At the GGA-PBEsol level, In3Al2N3Sb2 (space group Imm2) shows a cell volume per atom of 19.5 Å^3/atom.
According to rMS-RPBEl, trigonal Al1 Ga2 N2 P1 (space group P3m1, No. 156) (at 15 GPa) has a D(E) averaged from about 0.2 eV below to about 0.2 eV above EF of 0.094 states/eV per atom.
According to GGA-PBEsol, hexagonal Cr1 N1 (space group P6_3/mmc, No. 194) (-1% uniaxial strain along [1-100]) has a D(E) averaged from about 0.2 eV below to about 0.2 eV above EF of 0.659 states/eV per atom, an E_strained − E_unstrained of 1.478 meV atom⁻¹ and a uniaxial normal stress (compression negative) of -6.047 GPa.
According to HSE, monoclinic Bi1 La1 Na2 Se4 (space group P2/m, No. 10) has a cell volume per atom of 27.7 Å^3/atom.
According to GGA-PBEsol, rhombohedral Ag1 Au2 Sn4 (space group R-3m, No. 166) has a cell volume per atom of 23.5 Å^3/atom.
At the HSE03 level, alpha-Ti3AlC2 (+3% shear strain between [1-100] and [0001]) shows a D(E) averaged from about 0.4 eV below to about 0.4 eV above EF of 0.245 states/eV per atom, an E_strained − E_unstrained of 4.785 meV atom⁻¹ and a shear stress τ of 4.040 GPa.
According to AK13, trigonal Ni1 Pt2 Si3 Ti3 (space group P3m1, No. 156) (+1% uniaxial strain along [11-20]) (remark: doubtful) has an average electron effective mass of 0.57 m0.
At the LDA level, cubic Co3 Fe1 (space group Pm-3m, No. 221) shows a magnetic moment of 1.72 μB/atom.
According to r²SCAN, Ti2Nb4Mo8AlAg (space group C2/m) (+0.8% uniaxial strain along [100]) has a cell volume per atom of 16.3 Å^3/atom.
At the rVV10 level, monoclinic C18H10Cl2Sb2 (space group P2_1/c, No. 14) shows an average electron effective mass of 1.63 m0.
According to OFR2, Na2ScRuO6 (space group P4/mmm) (P4/mmm order with 67% unlike pairs) has a D(E) averaged from about 0.4 eV below to about 0.4 eV above EF of 0.399 states/eV per atom, a spin polarization around the Fermi energy of 36.26 % and a largest atomic spin magnetic moment of 0.410 μB.
According to r²SCAN, rhombohedral Lu2 Mo1 N6 W1 (space group R3, No. 146) has a median ħω of optical transitions of 3.935 eV.
At the mBEEF level, WTa2S4Se2 (space group P-6m2) shows a D(E) averaged from about 0.2 eV below to about 0.2 eV above EF of 0.583 states/eV per atom.
At the CAM-B3LYP level, α-CF4 (space group C2/c, No. 15) (at 4 GPa) shows a theoretical smallest valence-to-conduction band gap at the same k-point of 15.88 eV.
According to rVV10, trigonal Ga8 S3 Se5 (space group P3m1, No. 156) (at 2 GPa) has a theoretical electronic band gap of 0.55 eV.
According to r²SCAN, tetragonal Co1 Ni1 Sn2 Sr1 (space group P4/nmm, No. 129) (+1% biaxial strain in the (001) plane) has a lattice parameter a of 4.573 Å, a c-axis length of 9.937 Å, a calculated density of 7.076 g/cc, an average nearest-neighbour interatomic distance of 2.710 Å, a shortest Ni–X distance (X in the first shell) of 2.579 Å and a d_max from Ni to its first coordination shell of 2.579 Å.
According to GW (G0W0@HSE06), SbGa3Se6 (space group P21/m) (on the lattice of SbAs3Se6) has a theoretical electronic band gap of 1.65 eV.
At the PBEsol+DMFT level, Mn4AuC2As (space group P-6m2) shows a theoretical electronic band gap of 0.00 eV.
According to r2SCAN+SOC, tetragonal C1 Ge1 La1 Si1 W2 (space group P4mm, No. 99) has a D(E) averaged from about 0.2 eV below to about 0.2 eV above EF of 0.362 states/eV per atom.
According to LDA (VWN), tetragonal Co4 Pb1 Sc5 (space group P4/mmm, No. 123) has a D(E) averaged from about 0.2 eV below to about 0.2 eV above EF of 0.591 states/eV per atom and a largest atomic spin magnetic moment of 0.000 μB.
According to GGA-PBEsol, TiNi5 (space group Cmmm) has a D(E) averaged from about 0.2 eV below to about 0.2 eV above EF of 1.050 states/eV per atom, a Voigt–Reuss–Hill shear modulus of 94.67 GPa, a modulus of elasticity (Hill average) of 248.4 GPa, a ν_VRH of 0.312, a polycrystalline P-wave velocity of 6.341 km s⁻¹ and an aggregate shear-wave velocity VS of 3.315 km s⁻¹.
At the PBEsol+D3(BJ) level, tetragonal Au2 Sn2 Sr1 (space group P4/nmm, No. 129) shows a cell volume per atom of 23.6 Å^3/atom.
According to HSE, tetragonal Ba1 Co1 Ge2 Pb1 (space group I4mm, No. 107) has a cell volume per atom of 22.2 Å^3/atom.
According to HSE, tetragonal Al2 Mn1 Ni1 (space group P4/mmm, No. 123) (remark: doubtful) has a ΔEf of -0.44 eV/atom.